r2SCAN+rVV10 gives trigonal La<sub>3</sub>BiS<sub>2</sub> [#164] a wavelength of the reflectance dip of 600 nm and a reflectivity at the bottom of the spectral dip of 23 %.